According to DFT-PBEsol, orthorhombic SnTiCa2O6 (space group Pmm2, no. 25) (under an applied pressure of 16 GPa) has a unit cell dimension a of 3.828 angstrom, a length of lattice vector b of 7.623 angstrom, a c of 3.899 angstrom, a ρ_calc of 5.002 g/cm^3, a nearest-neighbor distance averaged over all atoms of 1.992 angstrom and a shortest center-to-vertex distance in the O coordination polyhedron of 1.810 angstrom.
According to GW (G0W0 from LDA), tetragonal ordered AlAs0.5Sb0.5 (space group P-4m2, no. 115) has a calculated lowest direct bandgap of 1.086 eV.
According to DFT (LDA), ZrTi3N4 (space group C2/m) (+1.5% uniaxial strain along [001]) has a density of states within about 0.2 eV of the Fermi energy of 0.390 states/eV per atom, a strain energy of 2.470 meV/atom and a longitudinal stress in uniaxial tension (+) or compression (−) of 5.857 GPa.
At the DFT-PBEsol level, hexagonal tantalum phosphide (space group P6_3/mmc, no. 194) (under an applied pressure of 5 GPa) shows a density of states within about 0.2 eV of the Fermi energy of 0.325 states/eV per atom and an average vF of 3.914 10⁵ m/s.
At the DFT-PBE level, an atomically thin sheet of MoW2S5Se (uniaxial strain of +0.5% parallel to the shortest primitive vector) shows a calculated lowest direct bandgap of 1.720 eV.
At the DFT-PBE level, a sheet of In6Te3SeS2 (remark: doubtful) shows a conduction band minimum below the vacuum level of 4.31 eV.
According to PBE+D3(BJ), In2B2N3P (space group P3m1) has a density of states within about 0.2 eV of the Fermi energy of 0.275 states/eV per atom.
At the r2SCAN+D3(BJ) level, orthorhombic B2NP (space group Amm2, no. 38) (under an applied pressure of 2 GPa) shows a calculated lowest direct bandgap of 1.295 eV.